{"compound": "bare a-InGaZnO4", "system": "F atom (in a molecule with no bond to the surface; bonded to Cl; 2.0 Å above the adsorbate-free surface's top heavy atom) of intact adsorbed ClF3, at a coverage of 0.86/nm²", "method": "r²SCAN+rVV10", "remark": "one small patch, and a learned potential made the glass; partly dissociated, with a bond stretched by over 18%; at best metastable, as a reacted form is lower", "bond length d(F-Cl) [Å]": 1.68}
{"compound": "gaseous chlorine monofluoride (ClF)", "system": "F atom (bonded to Cl), free gas-phase molecule", "method": "r²SCAN+rVV10", "bond length d(F-Cl) [Å]": 1.63}
{"compound": "H/Ru(0001) (1 ML, fcc hollow)", "system": "F atom (in ClF; bonded to Cl) of reacted ClF3 (split into ClF2 (on Ru) and F (on Ru)), at a coverage of 0.99/nm²", "method": "r²SCAN+rVV10", "remark": "other products may be lower", "bond length d(F-Cl) [Å]": 1.72, "perpendicular height above the outermost heavy atom of the adsorbate-free substrate [Å]": 3.1}